First-principles data

Si DB backed by three O atoms near the Si₀.₇₅Ge₀.₂₅(001)/SiO₂ interface, Si₀.₇₅Ge₀.₂₅ strained to Si, 3.6 Å into the amorphous SiO2 from interface 2, total charge 0, reaction: Si-H + NH3 → Si-NH2 + H2 by RPBE (remark: one path at one site in one model; the reactants have a lower arrangement; not checked against measurements) -> energy of the initial state relative to the neutral passivated site alone and NH3 in the gas 0.67 eV